Within BEEF-vdW, ZnHg6Te7 (space group R3m) (remark: doubtful: it includes the strain energy of another functional's geometry) is found to have a heat of formation of -0.07 eV/atom.
CoMo$_4$NiRu$_6$ (space group Cm, No. 8) (uniaxial [001] strain of -0.75%) was studied in HSE, where its density of states within about 0.4 eV of the Fermi energy equals 0.724 states/eV per atom.
Cr$_2$Pd$_3$Pt$_3$ (space group Fmmm, No. 69) (antiferromagnetic order between adjacent (100) planes) was studied in r²SCAN, where its magnetic moment equals 0.00 Bohr magnetons per atom.
ordered SnSe$_{0.5}$S$_{1.5}$ (space group Pmc2$_1$, No. 26) was studied in HSE, where its calculated band gap equals 0.00 eV.
AuCu$_4$Rh (space group Pmmm, No. 47) (+1.5% (001) biaxial strain) was studied in optPBE-vdW, where its density of states within about 0.2 eV of the Fermi energy equals 0.722 states/eV per atom.
Within HSE, CsTiI3 (space group P63/mmc) (+2% biaxial strain in the (10-10) plane, other dimensions held) is found to have a largest local spin magnetic moment μ$_{spin}$ of 1.547 μ_B.
NiAs-type BeTe (pressure: 20 GPa) was studied in HSE03, where its density of states within about 0.2 eV of the Fermi energy equals 0.117 states/eV per atom.
Within DFT-LDA, S$_5$TeVW$_2$ (space group P3m1, No. 156) (lattice parameters set to W$_2$ZrS$_5$Te values) is found to have a calculated band gap of 0.00 eV.